Computed values

| formula | system | functional | remark | min(a_pc, b_pc, c_pc) [Å] | b_pc (a_pc ≤ b_pc ≤ c_pc) [Å] | largest pseudocubic lattice parameter [Å] |
|---|---|---|---|---|---|---|
| t-phase Hf0.5Zr0.5O2 (P42/nmc) with 6.25% Ga (cation-site basis) and 1.56% compensating O vacancies (O-site basis) | in-plane cell vectors of the polar phase's (111) plane scaled by +2% biaxial strain, own orientation of lowest energy, one special quasi-random Hf15Zr15Ga2O63 cell | PBEsol | not checked against measurements; the tetragonal cell is distorted, and is tetragonal only on average | 5.075 | 5.079 | 5.217 |
| monoclinic (P21/c) ZrO2 with Sc on 6.25% of the cation sites and Mo on 3.12% of the cation sites | stress-free, one quasi-random Zr29Sc2MoO64 cell | PBEsol | not checked against measurements | 5.117 | 5.200 | 5.288 |
| Y/Nb co-doped tetragonal HfO2 (P42/nmc) with 3.12% Y and 3.12% Nb on the cation sites | 0 GPa, Hf30YNbO64 quasirandom supercell, single configuration | r2SCAN+rVV10 | not checked against measurements | 5.052 | 5.057 | 5.183 |
| sub-stoichiometric tetragonal HfO2 (P42/nmc) with 3.12% uncompensated vacancies on O sites | lattice-matched to the (111) plane of the polar phase at +2% biaxial strain, in its own lowest-energy orientation, Hf32O62 supercell | r2SCAN+rVV10 | not checked against measurements; the tetragonal cell is distorted, and is tetragonal only on average | 5.055 | 5.077 | 5.206 |
| vacancy-compensated Ca-doped Hf0.5Zr0.5O2 in the antipolar Pbca structure, 3.12% Ca on cation sites, 1.56% V_O on O sites | in-plane cell vectors of the polar phase's (111) plane scaled by 0% biaxial strain, own orientation of lowest energy, one special quasi-random Zr16Hf15CaO63 cell | PBEsol | not checked against measurements | 5.023 | 5.080 | 5.245 |
| Ge-Ti co-doped m-ZrO2 (P21/c), 3.12 cat% Ge and 3.12 cat% Ti | 0 GPa, Zr30GeTiO64 quasirandom supercell, single configuration | LDA | not checked against measurements | 5.069 | 5.148 | 5.245 |
| t-phase ZrO2 (P42/nmc) with 6.25% Mg (cation-site basis) and 3.12% compensating O vacancies (O-site basis) | in-plane cell vectors of the polar phase's (001) plane scaled by +2% biaxial strain, own orientation of lowest energy, one special quasi-random Zr30Mg2O62 cell | r2SCAN+rVV10 | not checked against measurements; the tetragonal cell is distorted, and is tetragonal only on average | 5.032 | 5.168 | 5.344 |
| dual cation-doped m-ZrO2 (P21/c) with La on 6.25% and Ti on 3.12% of cation sites and charge-compensating vacancies on 1.56% of O sites | 0 GPa, Zr29La2TiO63 quasirandom supercell, single configuration | LDA | not checked against measurements | 5.132 | 5.198 | 5.248 |
| Ge-doped tetragonal Hf0.5Zr0.5O2 (P42/nmc) with 6.25% of the cation sites substituted | in-plane cell vectors of the polar phase's (111) plane scaled by 0% biaxial strain, own orientation of lowest energy, one special quasi-random Hf15Zr15Ge2O64 cell | PBEsol | not checked against measurements | 5.038 | 5.058 | 5.192 |
| cerium-doped HfO2, antipolar orthorhombic phase (Pbca), dopant concentration 6.25% of cation sites | in-plane cell vectors of the polar phase's (001) plane scaled by -2% biaxial strain, own orientation of lowest energy, one special quasi-random Hf30Ce2O64 cell | r2SCAN+rVV10 | not checked against measurements | 4.945 | 5.147 | 5.247 |
| tetragonal (P42/nmc) Hf0.5Zr0.5O2 with Y on 6.25% of the cation sites, Ti on 3.12% of the cation sites and compensating vacancies on 1.56% of the O sites | stress-free, one quasi-random Zr15Hf14Y2TiO63 cell | LDA | not checked against measurements | 5.033 | 5.034 | 5.084 |
| tetragonal (P42/nmc) ZrO2 with Y on 6.25% of the cation sites, Sc on 6.25% of the cation sites and compensating vacancies on 3.12% of the O sites | stress-free, one quasi-random Zr28Y2Sc2O62 cell | r2SCAN | not checked against measurements | 5.115 | 5.123 | 5.160 |
| Ge-doped m-Hf0.5Zr0.5O2 (space group P21/c), 6.25 cat.% Ge, with uncompensated O vacancies at 3.12% of O sites | 0 GPa, Hf15Zr15Ge2O62 quasirandom supercell, single configuration | HSE06 | not checked against measurements | 5.138 | 5.178 | 5.325 |
| Si-doped tetragonal HfO2 (P42/nmc) with 6.25% of the cation sites substituted | in-plane cell vectors of the polar phase's (001) plane scaled by -3% biaxial strain, own orientation of lowest energy, one special quasi-random Hf30Si2O64 cell | LDA | not checked against measurements; the tetragonal cell is distorted, and is tetragonal only on average | 4.800 | 5.051 | 5.202 |
| monoclinic HfO2, space group P21/c, doped with dysprosium (18.8% of cation sites) and containing 4.69% compensating oxygen vacancies | 0 GPa, Hf26Dy6O61 quasirandom supercell, single configuration | HSE06 | not checked against measurements | 5.203 | 5.212 | 5.343 |
| silicon-doped ZrO2, antipolar orthorhombic phase (Pbca), dopant concentration 6.25% of cation sites | in-plane cell vectors of the polar phase's (001) plane scaled by +3% biaxial strain, own orientation of lowest energy, one special quasi-random Zr30Si2O64 cell | LDA | not checked against measurements | 4.843 | 5.154 | 5.394 |
| (La, Gd)-codoped Pbcn HfO2 with 3.12% La and 3.12% Gd on the cation sublattice and 1.56% compensating vacancies on the O sublattice | 0 GPa, Hf30LaGdO63 quasirandom supercell, single configuration | r2SCAN | not checked against measurements | 4.950 | 5.240 | 5.720 |
| polar Pca2₁ ZrO2 containing Ba on 3.12% of cation sites together with compensating O-site vacancies on 1.56% of O sites | in-plane cell vectors of the polar phase's (001) plane scaled by +2% biaxial strain, own orientation of lowest energy, one special quasi-random Zr31BaO63 cell | r2SCAN | not checked against measurements | 5.026 | 5.176 | 5.414 |
| antipolar orthorhombic (Pbca) HfO2 with Ti on 6.25% of the cation sites | clamped to the polar phase's (111) plane at +3% biaxial strain, in its own lowest orientation, one quasi-random Hf30Ti2O64 cell | r2SCAN | not checked against measurements | 5.063 | 5.108 | 5.288 |
| tetragonal P42/nmc phase of Hf0.5Zr0.5O2 with Al (12.5% of cation sites) and Ti (6.25% of cation sites), charge-balanced by vacancies on 3.12% of the O sublattice | 0 GPa, Hf13Zr13Al4Ti2O62 quasirandom supercell, single configuration | r2SCAN+rVV10 | not checked against measurements | 5.024 | 5.036 | 5.190 |
| Ga/Ta co-doped tetragonal HfO2 (P42/nmc) with 12.5% Ga and 12.5% Ta on the cation sites | 0 GPa, Hf24Ga4Ta4O64 quasirandom supercell, single configuration | r2SCAN+rVV10 | not checked against measurements; the tetragonal cell is distorted, and is tetragonal only on average | 5.008 | 5.011 | 5.267 |
| t-phase HfO2 (P42/nmc) with 6.25% Al (cation-site basis) and 1.56% compensating O vacancies (O-site basis) | in-plane cell vectors of the polar phase's (111) plane scaled by -2% biaxial strain, own orientation of lowest energy, one special quasi-random Hf30Al2O63 cell | LDA | not checked against measurements; the tetragonal cell is distorted, and is tetragonal only on average | 4.989 | 5.001 | 5.107 |
| antipolar orthorhombic (Pbca) Hf0.5Zr0.5O2 with Ce on 6.25% of the cation sites | clamped to the polar phase's (111) plane at -3% biaxial strain, in its own lowest orientation, one quasi-random Hf15Zr15Ce2O64 cell | r2SCAN | not checked against measurements | 5.010 | 5.052 | 5.209 |
| tetragonal P42/nmc phase of ZrO2 with Al (6.25% of cation sites) and Ge (3.12% of cation sites), charge-balanced by vacancies on 1.56% of the O sublattice | 0 GPa, Zr29Al2GeO63 quasirandom supercell, single configuration | r2SCAN | not checked against measurements | 5.084 | 5.084 | 5.209 |